Simulation summary

LaRe2 [Fd-3m], (111) surface by DFT (PBE) → surface formation energy 1.3 J/m2
Th2N2Te [I4/mmm], (103) surface by r2SCAN meta-GGA → surface formation energy 0.9 J/m2